DFT results

| Crystal | Space group | Case | measured | Functional | Result |
|---|---|---|---|---|---|
| NiCo3Si8 | I4/mmm | - | - | PBEsol | cell length a 5.325 angstrom; cell length c 10.63 angstrom |
| ordered Ta0.5Nb0.5N | P-6 | C on the N site (C_{N}), x_C = 16.7% | - | PBEsol | cell length a 5.203 angstrom; cell length c 5.799 angstrom; avg. dopant–NN distance (5 neighbors) 2.142 angstrom; ΔV_atom/V_atom 0.985 % |
| Na2MoO4 (sodium molybdate) | I41/amd | Nb on the Mo site (Nb_{Mo}), 1/4 substitution | - | r²SCAN | cell length a 6.417 angstrom; cell length c 9.107 angstrom; avg. dopant–NN distance (4 neighbors) 1.856 angstrom; ΔV_atom/V_atom 1.062 % |
| TiZrHfN3 | P3m1 | - | - | PBEsol | cell length a 3.140 angstrom; cell length c 7.638 angstrom |
| AlIn2ScO6 | R3 | Ge on the In site (Ge_{In}) (site 1 of 2), x_Ge = 12.5% | - | PBEsol | cell length a 5.255 angstrom; cell length c 14.09 angstrom; avg. dopant–NN distance (6 neighbors) 2.173 angstrom; ΔV_atom/V_atom -0.370 % |
| ordered Hf0.5Zr0.5Si | Pmc21 | - | - | PBEsol | cell length a 3.766 angstrom; b 5.240 angstrom; cell length c 6.887 angstrom |
| 2H-CdI2 | P-3m1 | - | a = 4.24 Å (CdI2 type), density 5.67 g/cm³ (α (C6)) | PBE+D3(BJ) | cell length a 4.241 angstrom; cell length c 6.816 angstrom; mass per unit volume 5.728 g/cm3; nearest-neighbor distance averaged over all atoms 2.997 angstrom; average interlayer distance d 6.816 angstrom |
| ordered Si0.375Ge0.625 | P-43m | - | - | PBE | cell length a 5.649 angstrom |
| IrPt3Si4 | Pm | Sb substituting for Si (site 4 of 4), 1 in 16 | - | PBE | cell length a 5.607 angstrom; b 3.643 angstrom; cell length c 6.050 angstrom; avg. dopant–NN distance (8 neighbors) 2.738 angstrom; ΔV_atom/V_atom 2.357 % |
| ordered NiGe0.5Si0.5 | Pmm2 | - | - | PBE | cell length a 3.198 angstrom; b 3.276 angstrom; cell length c 4.797 angstrom; mass per unit volume 7.207 g/cm3; nearest-neighbor distance averaged over all atoms 2.366 angstrom; shortest interatomic contact 2.335 angstrom |
| W4S5Te3 | P3m1 | Ta substituting for W (site 4 of 4), 1 in 12 | - | PBE+D3(BJ) | cell length a 3.276 angstrom; cell length c 25.34 angstrom; avg. dopant–NN distance (6 neighbors) 2.462 angstrom; ΔV_atom/V_atom -0.064 % |
| Ta2O5 (tantalum pentoxide) | Pmmn | - | Ta2O5 (phase not stated): density 8.02 g/cm³ | PBEsol | cell length a 3.848 angstrom; b 13.00 angstrom; cell length c 3.874 angstrom; mass per unit volume 7.571 g/cm3; nearest-neighbor distance averaged over all atoms 1.920 angstrom; shortest interatomic contact 1.890 angstrom |
| L11 PtCu | R-3m | Ag substituting for Pt, 12.5% Ag | - | r²SCAN | cell length a 2.730 angstrom; cell length c 12.78 angstrom; avg. dopant–NN distance (12 neighbors) 2.701 angstrom; ΔV_atom/V_atom 0.737 % |
| ordered In0.75Ga0.25Se0.5Te0.5 | P3m1 | - | - | PBE+D3(BJ) | cell length a 4.125 angstrom; cell length c 16.98 angstrom; mass per unit volume 5.491 g/cm3; nearest-neighbor distance averaged over all atoms 2.708 angstrom; mean bond length at the Te site for 3-fold coordination 2.816 angstrom |
| CoMnB2 | I-4m2 | - | - | PBEsol | cell length a 2.918 angstrom; cell length c 14.65 angstrom |
| MoVS4 | P-6m2 | P substituting for S (next to 3 Mo), 1 in 16 | - | PBE+D3(BJ) | cell length a 3.154 angstrom; cell length c 11.61 angstrom; avg. dopant–NN distance (3 neighbors) 2.417 angstrom; ΔV_atom/V_atom -1.149 % |